First-principles data

[r2SCAN meta-GGA] LiLa2AuO2Se2 in P-4m2, no. 115, neutral Se on the Au site, 32-atom cell: average outward relaxation of the first-neighbor shell around the defect = 0.092 Å, largest displacement of a host atom = 0.637 Å
[r2SCAN meta-GGA] In7GaSb8 in Pmm2, neutral In vacancy (site 1 of 5), 32-atom cell: average outward relaxation of the first-neighbor shell around the defect = -0.299 Å, largest displacement of a host atom = 0.313 Å
[r2SCAN meta-GGA] Ti3RuCu2 in P4/mmm, no. 123, neutral vacancy on the Ru sublattice, 24-atom cell: average outward relaxation of the first-neighbor shell around the defect = -0.061 Å, largest displacement of a host atom = 0.062 Å
[HSE06 hybrid DFT] Rb2Ti6O13 in C2/m, no. 12, neutral vacancy on the Ti sublattice (site 1 of 3), 42-atom cell: average outward relaxation of the first-neighbor shell around the defect = -0.046 Å, largest displacement of a host atom = 1.190 Å
[r2SCAN meta-GGA] Y5NiPb3 in P6_3/mcm, no. 193, neutral Y on the Pb site, 36-atom cell (remark: doubtful: the result may have an error that comes from the set-up or the analysis): average outward relaxation of the first-neighbor shell around the defect = -0.025 Å
[r2SCAN meta-GGA] AgSn2TeSe3 in R-3m, no. 166, neutral Sn on the Se site, 28-atom cell: average outward relaxation of the first-neighbor shell around the defect = 0.065 Å, largest displacement of a host atom = 0.290 Å
[r2SCAN meta-GGA] ordered Sn0.125Ge0.625Si0.25 in Pm, no. 6, neutral Si on the Sn site, 32-atom cell: average outward relaxation of the first-neighbor shell around the defect = -0.177 Å, largest displacement of a host atom = 0.179 Å
[r2SCAN meta-GGA] Ca2MgPd4Sb3 in P-4m2, neutral Mg-on-Pd antisite (site 2 of 3), 30-atom cell: average outward relaxation of the first-neighbor shell around the defect = 0.116 Å, largest displacement of a host atom = 0.141 Å
[DFT (PBEsol)] ScNi6P4 in P-6m2, no. 187, neutral Ni on the P site (9-fold site), 33-atom cell: average outward relaxation of the first-neighbor shell around the defect = 0.111 Å, largest displacement of a host atom = 0.132 Å
[r2SCAN meta-GGA] Cd7ZnS7Te in R3m, neutral S vacancy (site 6 of 7), 48-atom cell: average outward relaxation of the first-neighbor shell around the defect = -0.301 Å, largest displacement of a host atom = 0.642 Å
[HSE06 hybrid DFT] KBO2 in R-3c, no. 167, neutral vacancy on the O sublattice (6-fold site), 48-atom cell: average outward relaxation of the first-neighbor shell around the defect = -0.046 Å, largest displacement of a host atom = 0.081 Å
[HSE06 hybrid DFT] MgCr2O4 in Cmcm, no. 63, neutral vacancy on the O sublattice (next to 4 Cr), 42-atom cell (remark: not the ground state): average outward relaxation of the first-neighbor shell around the defect = -0.012 Å, largest displacement of a host atom = 0.045 Å
[r2SCAN meta-GGA] Hf4Cr2CN5 in P-3m1, neutral Hf-on-Cr antisite, 48-atom cell: average outward relaxation of the first-neighbor shell around the defect = 0.050 Å, largest displacement of a host atom = 0.088 Å
[r2SCAN meta-GGA] Cs3CoH6 in Fm-3m, no. 225, neutral vacancy on the H sublattice, 30-atom cell: average outward relaxation of the first-neighbor shell around the defect = 0.113 Å, largest displacement of a host atom = 0.252 Å
[r2SCAN meta-GGA] Mg3CdZn2Se6 in Cm, no. 8, neutral vacancy on the Mg sublattice (site 2 of 3), 36-atom cell: average outward relaxation of the first-neighbor shell around the defect = -0.137 Å, largest displacement of a host atom = 0.256 Å
[r2SCAN meta-GGA] Hf3Co7Ni2 in C2/m, no. 12, neutral vacancy on the Hf sublattice (20-fold site), 36-atom cell: average outward relaxation of the first-neighbor shell around the defect = -0.024 Å, largest displacement of a host atom = 0.145 Å